Simulation summary

Crystal  System  Method  Remark  Segregation energy from a substitutional site in bulk Ru (negative if bound) (most stable site) [eV]
hcp-Ru STGB (11-24)[1-100] with Ti solute  1 solute atom per 0.65 nm²  RPBE  the same calculation in r2SCAN missed its lab check  -0.38